Calculated properties

Crystal, Space group, Theory, Result
Ba2AgAl3Ge4, P-4m2, r2SCAN, average Bader volume of Ba 25.8 Å^3; average Bader volume of Ag 21.8 Å^3; average Bader volume of Al 12.0 Å^3; average Bader volume of Ge 29.7 Å^3
MnNi12Ga3, P4/mmm, r2SCAN, average Bader volume of Mn 10.0 Å^3; average Bader volume of Ni 11.2 Å^3; average Bader volume of Ga 10.9 Å^3